HfZrPtS6 (Cm, No. 8) / r²SCAN+rVV10 (remark: doubtful) / electron effective mass: 1.63 m₀
Cs2LiVI6 (P-3m1), +3% uniaxial strain along [0001], other dimensions held / PBEsol+DMFT / largest local d moment surviving at long times in the paramagnet: 2.175 Bohr magnetons / maximum short-time (τ = 0) d-shell moment: 2.429 Bohr magnetons